DFT results

We ran ωB97X-D3(BJ) on gaseous WF3⁻ (triplet, anion of: tungsten trifluoride) and found that its harmonic vibrational wavenumber (mode 1 of 6, in increasing order) is 117 cm-1, its harmonic vibrational wavenumber (mode 2 of 6, in increasing order) is 121 cm-1, its harmonic vibrational wavenumber (mode 3 of 6, in increasing order) is 150 cm-1, its harmonic vibrational wavenumber (mode 4 of 6, in increasing order) is 607 cm-1, its harmonic vibrational wavenumber (mode 5 of 6, in increasing order) is 607 cm-1 and its harmonic vibrational wavenumber (mode 6 of 6, in increasing order) is 619 cm-1.

We ran hybrid DFT (HSE06) on C on Si's site with added H near the interface of SiO2 on the polar faces of 4H-SiC (0.8 Å into the 4H-SiC from interface 1, the Si face, (0001), of 4H-SiC against SiO2) (remark: one site in one model; shallow levels aren't counted; the passivant doesn't stay bonded at the defect; includes a wider rearrangement of the stack; its depth differs with its charge) and found that its equilibrium defect charge at E_F − E_V = 0, referenced to the 4H-SiC valence band is 3 e and its q(E_F = E_C), 4H-SiC is -1 e.

When the gas-phase reaction AsEt3 + HF → AsEt2F + C2H6 is calculated with PBE0-D3(BJ), the modulus of the imaginary harmonic frequency of the transition structure is 761 cm-1, the d_TS(F-H), breaking bond is 1.367 angstrom, the d_TS(As-C), breaking bond is 2.452 angstrom, the interatomic distance between carbon and hydrogen in the transition state, for the bond that forms is 1.240 angstrom and the interatomic distance between arsenic and fluorine in the transition state, for the bond that forms is 2.230 angstrom.

We ran r²SCAN on r²SCAN+rVV10 geometries on an F atom (bonded to Si of the surface; one of 2 alike) of reacted F2 (split into 2 × F (on Si)) on Si(100)-(2×1) with the dangling bond of every dimer atom saturated by one F (0.85 nm⁻² coverage) (remark: other products may be lower) and found that its ground-state Bader charge of F is -0.83 e, its QTAIM charge of F in the presence of the core hole, including the hole's charge is -0.03 e and its number of electrons gained by the adsorbate on core-hole formation from Bader analysis, which overestimates the charge transfer is 0.21.

We ran ωB97M-V/SMD//B3LYP-D4 on the aqueous cleavage of the Si-N bond of Si(OH)2-NH in the ring Si(OH)2NH(SiH2NH) (a cluster model of silicon nitride) by water (extra explicit H2O: 3, medium: pure water, mechanism: associative) (remark: this method missed its lab check) and found that its G(reactant complex) − G(separated reactants) at 25 °C is 15.0 kJ/mol, its G_rel of the 1st TS (forming Si–O bond, 25 °C, zero at separated reactants) is 42.9 kJ/mol, its Gibbs free energy of the intermediate (adduct) relative to the separated reactants at 25 °C is 33.6 kJ/mol and its Gibbs free energy of the product complex relative to the separated reactants at 25 °C is -93.8 kJ/mol.

When a vacancy of Al paired with O in place of N at the 180° domain wall on (11-20) in wurtzite AlN (the armchair inversion boundary, charge -2, defect at (0.333, 0.667, 0) and (-0.333, 0.333, 0) of the non-polar parent's cell, one defect per 107 Å² of wall) is calculated with PBEsol on r²SCAN+rVV10 geometries (remark: not checked against measurements; uncorrected for its images' field, which can attract the wall), the trapping energy of the defect at the domain wall, positive if attractive is 0.414 eV and the absolute difference in defect energy between the two domains is 0.000 eV.

When substitutional Tc on the Si site (Tc_Si) in low quartz (silica) (charge +2, spin 1/2, about C2 symmetry, nucleus: O with 1 Si at 1.73 Å and 1 Tc at 1.75 Å, 1.75 Å from the atom with the most spin, mean of 2 alike) is calculated with r²SCAN on HSE06 geometries, the quadrupolar coupling constant χ of oxygen-17 is -3.96 MHz and the Voronoi spin population of the atom is 0.063 electrons.

When the reaction SiBr* + H* → HBr* + Si* on Si-terminated tetragonal WSi2(112) is calculated with rev-vdW-DF2 (remark: not checked against measurements), the surface reaction energy ΔE, each adsorbate in its own cell is 1.31 eV.

We ran hybrid DFT (HSE06) on a N interstitial defect (Nᵢ) in InGaZnO₄ (IGZO) in No. 10 (Ga and Zn ordered in rows, charge +1, spin 1, about Cs symmetry, nucleus: In with 5 O at 2.09 to 2.26 Å and 1 N at 2.26 Å, 2.26 Å from the atom with the most spin, mean of 2 alike) (remark: this charge is never the stable one; the isotropic part lacks core polarization) and found that its ¹¹⁵In HFC tensor principal value closest to zero is 38.0 MHz, its intermediate-magnitude principal value of the ¹¹⁵In hyperfine tensor is 39.6 MHz and its largest-magnitude principal value of the ¹¹⁵In hyperfine tensor is 77.0 MHz.

We ran RPBE//rev-vdW-DF2 on CH₃NC(CH₃)NCH adsorbed on the Ru(0001) surface (remark: the same calculation in rev-vdW-DF2 missed its lab check) and found that its E_f [CH₄(g)/NH₃(g)/H₂(g) reference] is 5.40 eV.

We ran RPBE on rescaled rev-vdW-DF2 geometries on Br substituting for one Si atom at a depth of 5.3 Å in Si-terminated ZrSi₂(021) (axes c < a < b) (remark: the same calculation in rev-vdW-DF2 missed its lab check on pure metals) and found that its E_f(Br_Si) vs. HBr(g) − 0.5 H₂(g) and solid Si is 2.31 eV.

When surface-bound Ta(CH₃O)₅ on silicon-terminated TaSi₂(101̄2) is calculated with rev-vdW-DF2, the ΔZPE of adsorption is 0.06 eV, the total net Bader charge summed over the adsorbate atoms is -1.44 e, the adsorbate-induced work function change, one adsorbate per 2.04 nm² is -1.15 eV and the harmonic ν_max of the adsorbate is 3037 cm-1.

We ran ωB97M-V//r²SCAN+rVV10 on the reaction aniline → NHPh* + H* (by N-H scission, opening one of the surface's Si-N bonds) on a-Si₃N₄ slab terminated by NH₂ (4.3 nm⁻²) and NH (4.3 nm⁻²) (A = 1.16 nm² per cell) (remark: r2SCAN+rVV10 missed its lab check on barriers; its edge-sharing tetrahedra may be unusually reactive; one patch of a glass that a learned potential made; the slab has a lower form) and found that its E_TS relative to the separated reactants is 0.80 eV.

We ran PBEsol ΔSCF on r²SCAN+rVV10 geometries on a C atom (bonded to O and Ru, and to Ti of the surface; one of 2 alike) of intact adsorbed tricarbonyl(2,3-dimethylbutadiene)ruthenium on clean TiN(100) (0.86 nm⁻² coverage) (remark: not checked against measurements) and found that its C 1s XPS chemical shift vs. C bonded to O and Ru in the free Ru(dmbd)(CO)₃ molecule, corrected by adding the bare surface's work function is -4.48 eV.

We ran B2GP-PLYP-D3(BJ)//ωB97X-D3(BJ) on the gas-phase dissociative ionization e⁻ + BH2Br → BH2 + Br⁺ + 2 e⁻ (remark: not checked against measurements) and found that its thermochemical reaction threshold ΔE(0 K) is 16.14 eV.

When CH₂NH₂* → CH₂NH* + H* on Mo(111) is calculated with RPBE//rev-vdW-DF2 (remark: not checked against measurements), the surface reaction energy ΔE, each adsorbate in its own cell is -0.53 eV.

When the gas-phase reaction NiI2 + H2 → NiHI + HI is calculated with r²SCAN-D4//PBE0-D3(BJ) (remark: not checked against measurements; the saddle lies below the separated products; oxidative addition wasn't searched), the single-step enthalpy barrier at 298 K from separated reactants is 134.6 kJ/mol.

When RuCp2 adsorbed on bare θ-TaN(0001), ending in Ta (associative (non-dissociative) adsorption at 1.12 nm⁻²) is calculated with r²SCAN+rVV10 (remark: the program warned about an electronic state; partly dissociated, with a bond stretched by over 18%; the surface is metastable, as it has a lower form), the q_ads (Bader, net) is -2.55 e and the ΔWF on adsorption is -1.66 eV.

We ran r²SCAN ΔSCF on interstitial Si (Siᵢ) in 4H-silicon carbide (4H polytype, charge +4, atom: C with 5 Si at 1.83 to 2.02 Å, 1.8 Å from the defect) (remark: such values missed their lab check) and found that its C 1s XPS chemical shift vs. the equivalent site in the defect-free crystal is 2.99 eV, its C 1s binding energy minus its site-averaged value in the defect-free lattice is 2.96 eV, its C 1s initial-state CLS vs. the equivalent site in defect-free bulk is 3.15 eV and its final-state term of the C 1s CLS (referenced to the equivalent site in the defect-free bulk) is -0.16 eV.

We ran PBE0-D3(BJ) on the gas-phase reaction CHCCHCHCCH → CHCCHCHCC + H (remark: not checked against measurements) and found that its reaction enthalpy at 298 K is 519.2 kJ/mol and its ΔS_rxn (298 K, 1 bar) is 129 J/(mol K).

We ran LAK on r²SCAN geometries on an O atom (bonded to 1 In, 1 Ga and 2 Zn; 2.52 Å from the defect) at an O vacancy holding one H (charge -1; as H on metal; the missing O was bonded to 1 In and 2 Ga; nearest metals Ga at 1.5 Å, Ga at 1.7 Å, In at 2.7 Å, Zn at 3.1 Å and In at 3.5 Å) in amorphous In-Ga-Zn-O (In:Ga:Zn = 1:3:2) (remark: such values missed their lab check; a learned potential made the glass; metals trap two of the electrons, and in HSE06 such forms are almost never as stable as charge +1; the sign means little, as η is near 1) and found that its ¹⁷O QCC (C_Q) is 2.37 MHz.

When the initial uptake of methylsilane with no inhibitor on adsorbate-free Ge(100) with dimers buckled in a p(2×2) pattern relative to a-SiO₂ (OH coverage 4.1 nm⁻²) (precursor pressure at the surface 10 Pa) is calculated with transition-state theory on rev-vdW-DF2//r²SCAN+rVV10 (no better than guessing on published processes) (remark: this method missed its lab check on sticking probabilities; first steps on ideal surfaces, not a film's selectivity; one patch of a glass that a learned potential made; the limits are for a further step that takes 1 s or no time; the slab has a lower form; this approach missed its lab check on selectivity), the lower bound of the common logarithm of the bare Ge to SiO₂ uptake-rate ratio at T = 400 °C is 4.3, the lower bound of the common logarithm of the bare Ge to SiO₂ uptake-rate ratio at T = 500 °C is 2.2, the lower bound of the common logarithm of the bare Ge to SiO₂ uptake-rate ratio at T = 600 °C is 0.7, the upper limit of the log10 uptake rate ratio, bare Ge vs. SiO₂, at 400 °C is 5.6, the upper limit of the log10 uptake rate ratio, bare Ge vs. SiO₂, at 500 °C is 5.0 and the upper limit of the log10 uptake rate ratio, bare Ge vs. SiO₂, at 600 °C is 4.6.

When an O atom (bonded to 2 In and 1 Zn; 3.77 Å from the defect) at interstitial H (charge -1; as a hydroxyl; nearest metals Zn at 2.3 Å, In at 2.6 Å, In at 2.7 Å, In at 3.0 Å and In at 3.0 Å) in amorphous In-Ga-Zn-O (In:Ga:Zn = 2:1:1) is calculated with DFT (r2SCAN) (remark: not checked against measurements; a learned potential made the glass; it may ionize in a larger cell; metals trap two of the electrons, and in HSE06 such forms are almost never as stable as charge +1; without the cell's charged background, about 0.2 eV higher per unit of positive charge; with the core hole its sign may differ), the O 1s binding energy shift in the initial-state approximation, relative to the O mean in the pristine film is -0.39 eV and the initial-state oxygen 1s core-electron binding energy minus that of the same atom without the defect is -0.06 eV.

We ran ωB97X-D3(BJ) on the reaction MoCl₄(g) + SiH₃N(CH₃)₂(g) → Mo(N(CH₃)₂)Cl₃(g) + SiH₃Cl(g) (ligand exchange) and found that its R_Mo–Cl (reacting bond in reactant 1) is 2.22 angstrom, its Mayer's bond order for the reacting molybdenum-chlorine bond in the first-listed reactant is 1.12, its Mo Hirshfeld charge (first reactant) is 0.61 e, its length of the reacting Si–N bond in the second reactant is 1.72 angstrom, its Mayer bond order of the reacting Si-N bond in the second reactant is 1.11 and its Hirshfeld charge on Si in the second reactant is 0.34 e.

We ran TASK on r²SCAN+rVV10 geometries on W-site-doped 2H-WSe₂ (P63/mmc) with an atomic ratio Nb/(W + Nb) of 3.12% (5.0×10²⁰ cm⁻³) (bulk layered structure, periodically repeated neutral impurities, r2SCAN+rVV10 lattice of the pure host, spin-orbit coupling not included) (remark: not checked against measurements; the sampled k-points may miss some valleys) and found that its penetration of the Fermi level into the valence band of the impurity-free host with as many holes in a uniform negative background is 0.265 eV.

When an O atom (bonded to 2 Ga and 2 Zn; 2.65 Å from the defect) at interstitial H (charge -1; as H on metal; nearest metals Zn at 1.7 Å, Zn at 1.8 Å, Zn at 1.9 Å, Ga at 3.1 Å and Ga at 3.5 Å) in amorphous Ga-Zn-O with Ga:Zn = 2:1 is calculated with LAK on r²SCAN geometries (remark: such values missed their lab check; a learned potential made the glass; usually not the lowest form at this charge; includes a lasting rearrangement of the glass), the ¹⁷O QCC (C_Q) is -3.48 MHz.

We ran r²SCAN + defect scattering theory on off-center N_Ni in NiSi₂ (nickel disilicide) in No. 225 (remark: not checked against measurements; the real crystal may never be dilute in its defects) and found that its specific residual resistivity (dilute limit) is 37.3 μΩ cm per at.%.

When the gas-phase reaction Ti(CH2Ph)(NMe2)3 → Ti(NMe2)3 + CH2Ph is calculated with ωB97M-V//PBE0-D3(BJ) (remark: unsure, as CCSD(T) disagrees), the BDE_298 is 231.2 kJ/mol, the free energy change ΔG for the reaction at 298 K, 1 bar is 173 kJ/mol, the free energy change ΔG for the reaction at 500 K, 1 bar is 132 kJ/mol and the free energy change ΔG for the reaction at 700 K, 1 bar is 91 kJ/mol.

When dissociation of adsorbed cyclo[CH(SiH)CHCHCHCH] into adsorbed Cp and adsorbed SiH on Ru/Si-terminated CsCl-type RuSi(110) is calculated with harmonic transition-state theory on r²SCAN+rVV10//rev-vdW-DF2 (remark: the same calculation in rev-vdW-DF2 missed its lab check on barriers; the saddle has no imaginary mode on a rigid slab), the log10 of the forward rate constant in s⁻¹ at 200 °C is 5.3, the log10 of the forward rate constant in s⁻¹ at 300 °C is 6.7, the log10 of the forward rate constant in s⁻¹ at 400 °C is 7.6 and the log10 k_b (s⁻¹ per site, unit coverages) at 300 °C is 10.7.

When the breaking in water of the silicon–oxygen bond of Si(OH)F₂-OSiH₃, a cluster mimicking SiO₂, by NH₂OH binding through its own oxygen (microsolvated by 3 extra waters, 1 mol/L etchant, associative route, not the most favorable path found) is calculated with PBE0-D3(BJ)/SMD//B3LYP-D4 (remark: this method missed its lab check), the ΔG‡ at 25 °C (maximum rise in G from the reactants or any prior minimum) is 77.4 kJ/mol.

When one HCl molecule in hydrogenated amorphous silicon carbide (SiC:H) with 42% H (modelled as Si40C44H60) is calculated with PBE0-D3(BJ) on r²SCAN+rVV10 geometries (remark: not checked against measurements; the glass is a bond-switching model; for the intact gas, which may also react with the glass), the solution energy at the most stable site (relative to the free gas, negative if bound, median of 5 cells) is -0.25 eV.

We ran DFT (r2SCAN) on a Zn atom (bonded to 4 O at 1.92 to 2.03 Å) in amorphous In-Ga-Zn oxide (In:Ga:Zn = 1:1:4) (defect-free, quenched sample 2) (remark: such values missed their lab check; a learned potential made the glass) and found that its ⁶⁷Zn quadrupolar coupling constant C_Q is -20.2 MHz and its electric field gradient asymmetry parameter is 0.47.